First-principles data

the aqueous oxidation of the Si-P bond of SiH2(OH)-PH2 (a cluster model of phosphorus-doped silicon) by peracetic acid (with 3 extra water molecules treated explicitly, 1 mol L⁻¹ etchant, oxidation via a multistep mechanism) was studied in r2SCAN-D4/SMD//B3LYP-D4 (remark: this method missed its lab check; in ωB97M-V/SMD it lies below a neighboring minimum, so is no barrier from that side), where its Gibbs energy of the fifth transition state relative to the separated reactants (Si-P breaks and 2 H transfers, 25 °C) equals -313.5 kJ/mol.
aqueous-phase Si-N cleavage by HF + AcOH in Si(NH₂)₃-NH₂ (SiN cluster model) (3 additional explicit water molecules, 1 M preassociated etchant, associative pathway) was studied in r2SCAN-D4/SMD//B3LYP-D4 (remark: this method missed its lab check), where its Gibbs energy change from the isolated reactants to the fifth transition state (H transfer) at 25 °C equals -66.2 kJ mol⁻¹, its G(fifth intermediate, adduct) − G(separated reactants) at 25 °C equals -118.6 kJ mol⁻¹, its ΔG‡ of the Si-N bond-breaking transition state TS6 with respect to the separated reactants at 25 °C equals -79.7 kJ mol⁻¹ and its Gibbs free energy of the product complex relative to the separated reactants at 25 °C equals -135.2 kJ mol⁻¹.
the splitting of GeCl₃-OGeH₃ (GeO₂ model cluster) at the Ge–O bond by H₂O₂ (its O–O bond remaining unbroken) under aqueous conditions (3 additional explicit water molecules, 1 M etchant, associative mechanism) was studied in r2SCAN-D4/SMD//B3LYP-D4 (remark: this method missed its lab check; in ωB97M-V/SMD it lies below a neighboring minimum, so is no barrier from that side), where its Gibbs energy change from the isolated reactants to the fifth transition state (H transfer) at 25 °C equals 38.8 kJ mol⁻¹ and its Gibbs energy of the sixth transition state relative to the separated reactants (H transfer, 25 °C) equals 32.7 kJ/mol.
Si–O bond cleavage in Si(OH)F₂-OSiH₃ (a cluster model of SiO₂) by F⁻ in aqueous solution (6 additional explicit water molecules, 1 M etchant, associative mechanism) was studied in ωB97M-V/C-PCM//B3LYP-D4 (remark: this method missed its lab check), where its relative free energy ΔG of the Si–O bond-breaking transition state TS5 at 25 °C (separated reactants taken as zero) equals 19.5 kJ mol⁻¹ and its Gibbs free energy of the product complex relative to the separated reactants at 25 °C equals -15.3 kJ mol⁻¹.
Within ωB97M-V/SMD//B3LYP-D4, aqueous-phase Si–N bond breaking by H₃PO₄ in silicon nitride modeled by the Si(NH₂)F₂-NHSiH₃ cluster (3 additional explicit water molecules, 1 M etchant, associative mechanism) (remark: this method missed its lab check) is found to have a relative free energy ΔG of the Si–N bond-breaking transition state TS5 at 25 °C (separated reactants taken as zero) of -27.0 kJ mol⁻¹ and a Gibbs free energy of the product complex relative to the separated reactants at 25 °C of -61.9 kJ mol⁻¹.
Within ωB97M-V/C-PCM//B3LYP-D4, the Br₂-induced oxidation in water of the Ga–As linkage in a GaCl₂(H₂O)–AsH₂ cluster representing GaAs (with 3 extra water molecules treated explicitly, 1 mol L⁻¹ etchant, oxidation via a multistep mechanism) (remark: this method missed its lab check; in ωB97M-V/SMD it lies below a neighboring minimum, so is no barrier from that side; includes the metal's uptake of water; the metal may hold too few waters) is found to have a Gibbs energy change from the isolated reactants to the fifth transition state (H transfer) at 25 °C of -104.7 kJ mol⁻¹.
the aqueous cleavage of the Si-O bond of SiF3-OGe(OH)3 (a cluster model of SiGe's oxide) by water (helped by H3PO4) (3 further explicit waters, etchant at 1 mol/L, associative path) was studied in ωB97M-V/SMD//B3LYP-D4 (remark: this method missed its lab check; in ωB97M-V/SMD it lies below a neighboring minimum, so is no barrier from that side), where its Gibbs energy change from the isolated reactants to the fifth transition state (H transfer) at 25 °C equals 31.4 kJ mol⁻¹ and its ΔG‡ of the Si-O bond-breaking transition state TS6 with respect to the separated reactants at 25 °C equals 30.0 kJ mol⁻¹.
Within PBE0-D3(BJ)/SMD//B3LYP-D4, the aqueous cleavage of the Si-N bond of Si(NH2)2F-NHSiH3 (a cluster model of silicon nitride) by H3PO4 (6 further explicit waters, etchant at 1 mol/L, associative path) (remark: this method missed its lab check; in ωB97M-V/SMD it lies below a neighboring minimum, so is no barrier from that side) is found to have a Gibbs energy change from the isolated reactants to the fifth transition state (H transfer) at 25 °C of -77.1 kJ mol⁻¹.
Within ωB97M-V/SMD//B3LYP-D4, Si nitride Si-N bond cleavage by OH⁻ (Si(NH₂)(OH)₂-NH₂ cluster, aqueous phase) (3 additional explicit water molecules, 1 M etchant, associative mechanism) (remark: this method missed its lab check; in ωB97M-V/SMD it lies below a neighboring minimum, so is no barrier from that side) is found to have a Gibbs energy change from the isolated reactants to the fifth transition state (H transfer) at 25 °C of 11.1 kJ mol⁻¹ and a ΔG‡ of the Si-N bond-breaking transition state TS6 with respect to the separated reactants at 25 °C of 8.2 kJ mol⁻¹.